Calculated properties

We ran HSE on a N interstitial in cubic lanthana (space group Ia-3) (chemical potentials referenced to the elemental phases) (remark: a lower state may be missing; not checked against measurements) and found that its formation energy with Fermi level at valence band top (charge -3) is 12.30 eV.
When an Ag interstitial in YAG (yttrium aluminum garnet) (space group Ia-3d) (dopant-favourable growth limit, μ_Ag − μ_Ag(elemental) = 0 eV) is calculated with r²SCAN with HSE06 band edges (remark: a lower state may be missing; not checked against measurements), the formation energy with Fermi level at valence band top (charge +2) is 1.03 eV, the formation energy with Fermi level at valence band top (charge +1) is 2.61 eV, the formation energy with Fermi level at valence band top (charge 0) is 8.63 eV and the formation energy with Fermi level in mid gap is 5.73 eV.
When interstitial W in MgZn3Se4 (space group P-43m) (an ordered alloy, in the growth that favours it most, with chemical potentials relative to the elements of 0 eV for W) is calculated with r²SCAN with HSE06 band edges (remark: a lower state may be missing; an unsure finite-size correction; not checked against measurements), the formation energy with Fermi level at valence band top (charge +4) is 2.03 eV and the formation energy with Fermi level at valence band top (charge +3) is 1.55 eV.
When a Co interstitial in cubic yttria (space group Ia-3) (dopant-favourable growth limit, μ_Co − μ_Co(elemental) = 0 eV) is calculated with r²SCAN with HSE06 band edges (remark: a lower state may be missing; the defect may not keep this charge in a larger cell; not checked against measurements), the formation energy with Fermi level at valence band top (charge -3) is 19.86 eV.
When substitutional Mg on the Al site in ordered In0.25Al0.75As (space group P-43m) (atomically ordered alloy, growth limit most favourable to defect formation, magnesium and aluminum chemical potentials of -1.28 and -1.19 eV, respectively, measured from the elements) is calculated with r²SCAN with HSE06 band edges (remark: not checked against measurements), the formation energy with Fermi level at valence band top (charge 0) is 1.15 eV, the formation energy with Fermi level at valence band top (charge -1) is 1.27 eV and the formation energy with Fermi level in mid gap is 0.19 eV.
We ran r²SCAN with HSE06 band edges + a polaron self-interaction correction on substitutional Gd on the B site in c-boron nitride (under the most favourable growth conditions for the dopant, Δμ_Gd = -2.75 eV and Δμ_B = -1.6 eV relative to the elemental phases) (remark: not converged with the cell's size; the guest's 4f shell is frozen; not checked against measurements) and found that its formation energy with Fermi level at valence band top (charge +1) is 11.30 eV.
We ran HSE on an O interstitial in α-arsenic selenide (chemical potentials referenced to the elemental phases) (remark: a lower state may be missing; the guest may have taken a host atom's site; not checked against measurements) and found that its formation energy with Fermi level at valence band top (charge +2) is -1.18 eV.
When substitutional N on the Te site in ordered Mg0.75Cd0.25Te (space group P-43m) (atomically ordered alloy, growth limit most favourable to defect formation, nitrogen and tellurium chemical potentials of -1.03 and -1.03 eV, respectively, measured from the elements) is calculated with r²SCAN+rVV10 with HSE06 band edges (remark: the defect may not keep this charge in a larger cell; not checked against measurements), the formation energy with Fermi level at valence band top (charge -2) is 7.00 eV.